{"compound": "cubic CaLaRh2", "space_group": "Fm-3m", "method": "DFT (PBEsol)", "near-Fermi-level density of states (DOS, window half-width ≈ 0.2 eV) [states/eV per atom]": 0.500, "mean magnitude of the group velocity on the Fermi surface [10⁵ m/s]": 5.467, "VRH shear modulus G [GPa]": 15.88, "Young's modulus (Voigt–Reuss–Hill average) [GPa]": 45.00, "C11 [GPa]": 107.7, "C12 [GPa]": 81.20}
{"compound": "monoclinic Zn2Cd2SeS2Te", "space_group": "Cm", "method": "DFT-LDA", "CBM effective mass [mₑ]": 0.09}
{"compound": "GaAlNSb", "space_group": "R3m", "method": "DFT (r2SCAN)", "theoretical density [g/cm^3]": 5.179, "⟨dNN⟩ [Å]": 2.125, "unit cell dimension a [Å]": 3.125, "lattice constant c [Å]": 52.86, "average Sb-site bond length (4 nearest neighbors) [Å]": 3.029}
{"compound": "orthorhombic Ag2ZnSiS2Te2", "space_group": "Fmm2", "method": "rVV10", "near-Fermi-level density of states (DOS, window half-width ≈ 0.4 eV) [states/eV per atom]": 0.092}
{"compound": "rhombohedral Na2Li2SrP2", "space_group": "R-3m", "method": "PET-MAD-S 1.6 (machine-learned potential)", "remark": "without LO-TO splitting", "highest-frequency Γ mode without LO–TO splitting [cm⁻¹]": 374}
{"compound": "trigonal Rh2In3", "space_group": "P-3m1", "method": "DFT (PBEsol)", "atomic volume [Å3/atom]": 18.9}
{"compound": "rhombohedral MgTe", "space_group": "R-3m", "system": "uniaxial strain ∥ [11-20]: -1%", "method": "CAM-B3LYP", "calculated Eg [eV]": 5.46, "observed": "unstrained MgTe (phase not stated): band gap 3.49 eV"}
{"compound": "Rb2TeBr4I2", "space_group": "C2/m", "method": "PET-OMAD-S+D3(BJ) (machine-learned potential)", "minimum optical phonon frequency ω_min at the Γ point (imaginary modes negative) [cm⁻¹]": 21.50}
{"compound": "hexagonal InGaSSe", "space_group": "P63mc", "method": "optB88-vdW", "CBM effective mass [mₑ]": 0.15}
{"compound": "orthorhombic Ag2CdSnS2Se2", "space_group": "Fmm2", "method": "DFT (PBEsol)", "bulk modulus K [GPa]": 57}
{"compound": "tetragonal Rb2KIrCl6", "space_group": "I4/m", "method": "DFT (PBEsol)", "theoretical density [g/cm^3]": 3.606, "⟨dNN⟩ [Å]": 2.598, "unit cell dimension a [Å]": 7.293, "lattice constant c [Å]": 10.65, "average K-site bond length (6 nearest neighbors) [Å]": 2.969}
{"compound": "hexagonal delafossite YCuO2", "method": "DFT (r2SCAN)", "minimum optical phonon frequency ω_min at the Γ point (imaginary modes negative) [cm⁻¹]": 38.44, "average lattice thermal conductivity at 300 K [W/(m·K)]": 21.05, "κL (⊥ c, 300 K) [W/(m·K)]": 18.61, "average lattice thermal conductivity of the isotopically pure crystal at 300 K [W/(m·K)]": 21.38}
{"compound": "orthorhombic ZrHf2C2", "space_group": "Immm", "method": "HISS", "calculated Eg [eV]": 0.00}
{"compound": "monoclinic Mg2Zn3O5", "space_group": "Cm", "method": "DFT (r2SCAN)", "calculated minimum direct band gap [eV]": 2.097, "observed": "Zn0.6Mg0.4O (alloy, wurtzite, P63mc): optical gap 4.35 eV (film, 298 K, direct-gap plot, excitonic edge, barrier layer, optical transmittance)"}
{"compound": "monoclinic SnZn3TeSe3", "space_group": "Pm", "method": "rSCAN", "remark": "doubtful: it includes the strain energy of another functional's geometry", "heat of formation [eV per atom]": -0.56}
{"compound": "orthorhombic ZnPb3O4", "space_group": "Pmm2", "method": "r2SCAN+rVV10", "CBM effective mass [mₑ]": 0.71}